palladium zinc silicide Pd2ZnSi (Cmcm, orthorhombic)
functional: DFT-r2SCAN
formation energy from the elements: -0.52 eV per atom

Ta-Mn-Co compound Ta2MnCo3 (R-3m, rhombohedral)
functional: DFT-r2SCAN
Mn quadrupolar coupling magnitude: 13.9 MHz
highest Mn NQR frequency: 4.17 MHz
EFG tensor eigenvalue Vzz for Co: 2.78 ×10²¹ V/m²
cobalt electric field gradient (EFG) asymmetry parameter: 0.53
Co quadrupolar coupling magnitude: 28.2 MHz
highest Co NQR frequency: 5.87 MHz